Calculations on trigonal Ag5In3 [No. 156] with r2SCAN+rVV10 yield a N(E) within ~0.4 eV of E_F of 0.313 states/eV per atom.

Calculations on the point defect Zn_{Ga} in orthorhombic HfCuGaAl [No. 47] (1 out of 8) with r2SCAN meta-GGA yield a N(E) within ~0.4 eV of E_F of 0.355 states/eV per atom.